Computed values

monoclinic Ga3AsP2O12 (space group C2, monoclinic), +1.6% biaxial strain in the (100) plane, other dimensions held
functional: r2SCAN meta-GGA
total (electronic + ionic) dielectric constant: 5.6